Computed values

| Crystal | Case | Theory | Remark | Result |
|---|---|---|---|---|
| step HCOOH* → HCO* + OH* on the (10$\bar{1}$5) surface of ruthenium precovered with 1.8 PhEt per nm² | 1.69 nm² cell, PhEt: ethylbenzene | rev-vdW-DF2 | this method missed its lab check on clean surfaces' barriers | activation barrier for the back reaction starting from separately adsorbed products 1.03 eV |
| reaction Rh(C$_2$H$_4$)$_2$* → Rh(C$_2$H$_4$)* + C$_2$H$_4$* on Al/Rh-terminated RhAl(110) precovered with 5.9 AlCl per nm² | 1.01 nm² of surface per periodic cell | rev-vdW-DF2 | this method missed its lab check on clean surfaces' barriers; an adsorbed state may be short-lived; the barrier may be too high, as the path starts above the reactants' lowest state; the layer rearranges into a higher form than its reference, and a lower one may exist; the barrier may be too low, as DFT didn't follow the whole path | activation barrier for the back reaction starting from separately adsorbed products 3.50 eV |
| CH$_3$OH* → CH$_3$O* + H* on Mo(110) already carrying 10.7 × 10¹⁴ O adatoms/cm² | 1.12 nm² of surface per periodic cell | r2SCAN+rVV10//rev-vdW-DF2 | the same calculation in rev-vdW-DF2 missed its lab check on clean surfaces' barriers; the layer rearranges into a lower form than its reference; the layer has a lower arrangement that the search missed | activation barrier for the back reaction starting from separately adsorbed products 2.13 eV |
| SiHI$_2$* dissociation to SiI$_2$* + H* on the Ru/Si termination of CsCl-type RuSi(110), F-precovered at 14.4 nm⁻² | 0.97 nm² of surface per periodic cell | optB88-vdW//rev-vdW-DF2 | the same calculation in rev-vdW-DF2 missed its lab check on clean surfaces' barriers; the surface itself rearranges; the layer rearranges into a lower form than its reference; an adsorbed state may be short-lived; the layer has a lower arrangement that the search missed; the search may have missed a lower arrangement of the layer; may include a further rebuilding of the surface; the layer is metastable; only an estimate, as no saddle converged | activation barrier for the back reaction starting from separately adsorbed products 1.07 eV |
| dissociation of adsorbed Ir(CO) into adsorbed Ir and adsorbed CO on Si-terminated IrSi(011) (axes b < a < c) precovered with 15.3 Si atoms/nm² | 1.57 nm² of surface per periodic cell | r2SCAN+rVV10//rev-vdW-DF2 | the same calculation in rev-vdW-DF2 missed its lab check on clean surfaces' barriers; the surface itself rearranges; an adsorbed state may be short-lived; the barrier may be far too high, as the path may not begin at the reactant's lowest pose; the layer is metastable; only an estimate, as no saddle converged | activation barrier for the back reaction starting from separately adsorbed products 0.39 eV |
| the reaction Si2H6* + Cl* → SiH3SiH2* + HCl* on Si-terminated NbSi2(10-12) precovered with 9.1 Cl per nm² | 1.53 nm² cell | r2SCAN+rVV10//rev-vdW-DF2 | the same calculation in rev-vdW-DF2 missed its lab check on clean surfaces' barriers; the surface itself rearranges; the layer rearranges into a lower form than its reference; the layer rearranges into a higher form than its reference, and a lower one may exist; an adsorbed state may be short-lived; the layer has a lower arrangement that the search missed; the barrier may be too high, as the path starts above the reactants' lowest state; the search may have missed a lower arrangement of the layer; may include a further rebuilding of the surface | activation barrier for the back reaction starting from separately adsorbed products 0.99 eV |
| SiH$_2$Cl$_2$* → SiH$_2$Cl* + Cl* over Si-terminated CoSi$_2$(111) in the presence of 1.3 iPr-amd per nm² | 1.49 nm² cell, iPr-amd: N,N'-diisopropylacetamidinate | RPBE//rev-vdW-DF2 | - | activation barrier for the back reaction starting from separately adsorbed products 1.75 eV; transition-state level on the energy profile, with the gas-phase reactant as zero 2.19 eV |
| Si$_2$H$_6$* + Cl* → SiH$_3$SiH$_2$* + HCl* step on the (100) surface of CoSi, Co/Si-terminated and precovered with 8.5 Cl per nm² | 1.17 nm² of surface per periodic cell | RPBE//rev-vdW-DF2 | the surface itself rearranges; the layer rearranges into a higher form than its reference, and a lower one may exist | activation barrier for the back reaction starting from separately adsorbed products 1.55 eV |
| the reaction SiH3CH3* → CH3* + SiH3* on Si-terminated PtSi(011) (axes b < a < c) precovered with 6.3 Cl per nm² | 1.58 nm² cell | RPBE//rev-vdW-DF2 | the surface itself rearranges; only an estimate, as no saddle converged | activation barrier for the back reaction starting from separately adsorbed products 1.73 eV |
| SiH$_4$* + I* → SiH$_3$* + HI* on TaSi$_2$(10$\bar{1}$2) (Si termination, precovered with 6.5 I per nm²) | 1.53 nm² of surface per periodic cell | RPBE//rev-vdW-DF2 | the surface itself rearranges; an adsorbed state may be short-lived; the layer rearranges into a higher form than its reference, and a lower one may exist; the barrier may be far too high, as the path may not begin at the reactant's lowest pose; the search may have missed a lower arrangement of the layer | activation barrier for the back reaction starting from separately adsorbed products 1.27 eV |
| the reaction H2O2* → OOH* + H* on Ir(111) precovered with 1.9 (Cp) per nm² | 1.61 nm² cell | optB88-vdW//rev-vdW-DF2 | the same calculation in rev-vdW-DF2 missed its lab check on clean surfaces' barriers; an adsorbed state may be short-lived; the layer has a lower arrangement that the search missed | activation barrier for the back reaction starting from separately adsorbed products 0.77 eV |
| SiCl$_4$* → SiCl$_3$* + Cl* on Si-terminated Mo$_3$Si(110) with 5.9 Si/nm² preadsorbed | 1.35 nm² of surface per periodic cell | RPBE//rev-vdW-DF2 | - | activation barrier for the back reaction starting from separately adsorbed products 0.92 eV; transition-state level on the energy profile, with the gas-phase reactant as zero 1.65 eV |